First-principles data

r2SCAN-D4//ωB97X-D3(BJ) run on reactant complex for gas-phase oxidative addition of CH4 to RhCl(CO) to give RhH(CH3)Cl(CO), triplet (remark: not checked against measurements; a structure keeps a stray imaginary mode) finished: 298 K enthalpy referenced to the isolated reactants = -14.5 kJ mol⁻¹